DFT results

r²SCAN+U run on Ni7V16O48 (P-1, #2) finished: ρ_calc = 4.22 g/cm^3, ΔE vs. competing phases = 44 meV atom⁻¹
PBE0 run on Tl2OsO6 (P42/mnm, #136) finished: magnetic moment per atom = 0.00 μB per atom
DFT (r2SCAN) run on Sr4NiFeGe2O12 (P4/mmm, #123) finished: bulk modulus K = 175 GPa
DFT (r2SCAN) run on WP3(301) surface (Pnma, #62) finished: work function φ = 5.07 eV
DFT (r2SCAN) run on Y4RhSe3 (I4/mmm, #139) finished: ρ_calc = 5.93 g/cm^3, ΔE vs. competing phases = 80 meV atom⁻¹, atomization energy per atom = 5.36 eV atom⁻¹, density of states at the Fermi level = 0.83 per eV per atom
r²SCAN+rVV10 run on KNaBaO2 (P21/m, #11) finished: bulk modulus K = 49 GPa
r²SCAN+U run on FeSbO4 (I41md) finished: ρ_calc = 6.03 g/cm^3, ΔE vs. competing phases = -80 meV atom⁻¹; vs experiment: FeSbO4 (rutile, P42/mnm): density = 6 g/cm³ (powder)
r²SCAN+rVV10 run on SnSi2S5 (P41212, #92) finished: volume per atom = 23.3 Å³/atom